At the hybrid DFT (HSE06) level, pyrophanite (manganese titanate) shows a computed band gap E<sub>g</sub> of 3.3 eV.
According to DFT-PBEsol, SiMoN<sub>2</sub> (R-3m, rhombohedral) has a D<sub>calc</sub> of 7.169 g/cm^3, a mean NN distance of 1.996 Å, a lattice parameter along the a axis of 2.768 Å, a lattice constant c of 15.92 Å and an average nearest-neighbor distance at the 6-coordinate Si site of 1.903 Å.